DFT results

Q: What does HSE06 give for polar Pca2₁ HfO$_2$ containing Ho on 6.25% of cation sites together with compensating O-site vacancies on 1.56% of O sites (fully relaxed, single Hf$_{30}$Ho$_2$O$_{63}$ SQS) (remark: not checked against measurements)?
A: The average ion-clamped dielectric constant ε$_∞$ is 4.36.

Q: What does HSE06 give for orthorhombic Pca2_1 Hf$_{0.5}$Zr$_{0.5}$O$_2$ with Gd and Ge on 6.25% and 3.12% of the cation sites and compensating V_O on 1.56% of the O sites (fully relaxed, single Zr$_{15}$Hf$_{14}$Gd$_2$GeO$_{63}$ SQS) (remark: not checked against measurements)?
A: The average ion-clamped dielectric constant ε$_∞$ is 4.47.

Task: estimate the r²SCAN result for polar orthorhombic (Pca21) Hf0.5Zr0.5O2 with La on 3.12% of the cation sites and H on 1.56% of the anion sites (stress-free, one quasi-random Zr16Hf15LaO63H cell) (remark: not checked against measurements).
Answer: average ion-clamped dielectric constant ε$_∞$ 4.88

Task: estimate the LDA result for m-phase HfO$_2$ (P21/c) containing aluminum at 9.38% and vanadium at 9.38% of all cations (fully relaxed, single Hf$_{26}$Al$_3$V$_3$O$_{64}$ SQS) (remark: not checked against measurements).
Answer: average ion-clamped dielectric constant ε$_∞$ 5.29

Q: What does r²SCAN give for vacancy-compensated Na-doped HfO$_2$ (monoclinic, P21/c) with 6.25% Na on cation sites and 4.69% vacancies on O sites (fully relaxed, single Hf$_{30}$Na$_2$O$_{61}$ SQS) (remark: not checked against measurements)?
A: The average ion-clamped dielectric constant ε$_∞$ is 4.36.

Task: estimate the LDA result for monoclinic (P21/c) ZrO2 with Ca on 6.25% of the cation sites and Nb on 12.5% of the cation sites (stress-free, one quasi-random Zr26Nb4Ca2O64 cell) (remark: not checked against measurements).
Answer: average ion-clamped dielectric constant ε$_∞$ 5.42

Q: What does HSE06 give for m-phase ZrO$_2$ (P21/c) containing magnesium at 6.25% and tantalum at 12.5% of all cations (fully relaxed, single Zr$_{26}$Ta$_4$Mg$_2$O$_{64}$ SQS) (remark: not checked against measurements)?
A: The average ion-clamped dielectric constant ε$_∞$ is 4.51.

Q: What does PBEsol give for the tetragonal (P42/nmc) phase of ZrO$_2$ doped with Ca on 6.25% of cation sites, with 3.12% of the O sites vacant for charge compensation (epitaxial constraint: polar phase (111), biaxial strain 0%, orientation of lowest energy for this phase, 1 SQS, Zr$_{30}$Ca$_2$O$_{62}$) (remark: not checked against measurements)?
A: The average ion-clamped dielectric constant ε$_∞$ is 5.41.

Task: estimate the PBEsol result for cation–anion co-doped tetragonal HfO$_2$ (P42/nmc) with Al on 3.12% of cation sites and H on 1.56% of anion sites (fully relaxed, single Hf$_{31}$AlO$_{63}$H SQS) (remark: not checked against measurements; the tetragonal cell is distorted, and is tetragonal only on average).
Answer: average ion-clamped dielectric constant ε$_∞$ 5.07

Task: estimate the r²SCAN result for tetragonal (P42/nmc) Hf0.5Zr0.5O2 with Y on 3.12% of the cation sites and F on 1.56% of the anion sites (stress-free, one quasi-random Zr16Hf15YO63F cell) (remark: not checked against measurements).
Answer: average ion-clamped dielectric constant ε$_∞$ 4.85

Task: estimate the r2SCAN+rVV10 result for tetragonal (P42/nmc) HfO2 with Ba on 3.12% of the cation sites and Ta on 6.25% of the cation sites (stress-free, one quasi-random Hf29Ta2BaO64 cell) (remark: not checked against measurements; the tetragonal cell is distorted, and is tetragonal only on average).
Answer: average ion-clamped dielectric constant ε$_∞$ 4.82

Task: estimate the LDA result for Sr-doped t-ZrO$_2$ (P42/nmc) with 3.12% cation substitution, 1.56% charge-compensating and 3.12% uncompensated O vacancies per O site (fully relaxed, single Zr$_{31}$SrO$_{61}$ SQS) (remark: not checked against measurements).
Answer: average ion-clamped dielectric constant ε$_∞$ 6.05